formula & system & theory & remark & stiffened longitudinal acoustic velocity along c [km s⁻¹] \\
\hline
wurtzite Al0.67Sc0.33N with Ca on 8.33% of the cation sites and Ti on 8.33% of the cation sites & stress-free, one quasi-random Al24Sc16Ti4Ca4N48 cell & HSE06 & - & 8.09 \\
Ca-doped wurtzite ZnS with Ca on 41.7% of cation sites & zero stress, one Zn$_{28}$Ca$_{20}$S$_{48}$ special quasirandom structure (SQS) & r2SCAN+rVV10 & not checked against measurements & 4.92 \\
wurtzite-structure GaN containing 16.7 at.% calcium and 16.7 at.% zirconium relative to total cations & (0001) film, in-plane biaxial strain 0%, a single quasi-random Ga$_{32}$Ca$_{8}$Zr$_{8}$N$_{48}$ configuration & LDA & not checked against measurements & 6.56 \\
wurtzite-structure AlN containing 8.33 at.% indium and 8.33 at.% gadolinium relative to total cations & zero stress, one Al$_{40}$In$_{4}$Gd$_{4}$N$_{48}$ special quasirandom structure (SQS) & HSE06 & - & 8.99 \\